formula & symmetry & case & method & result \\
\hline
ordered Cd$_{0.6}$Zn$_{0.4}$Se$_{0.4}$Te$_{0.6}$ & R3m, No. 160 & ε$_{biax}$ = +1.5% in the (0001) plane, all other strains zero & DFT-HSE06 & calculated lowest direct bandgap 1.182 eV; strain energy 4.452 meV atom⁻¹; average in-plane normal stress (+ tensile, − compressive) 1.524 GPa \\
Cu3VS2Te2 & Cmm2 & - & DFT-PBEsol & min. optical phonon freq. at Γ (imag. as negative) 69.40 cm-1 \\